Compound	Symmetry	Theory	⟨d⟩ from the Ba site to its 7 NNs [angstrom]
Ba2 Br5 Cl1 Sr1	Cm	DFT (r2SCAN)	3.295